First-principles data

| compound | theory | volume [Å³/atom] |
|---|---|---|
| cubic Ba2YTaO6 | r2SCAN+rVV10 | 15 |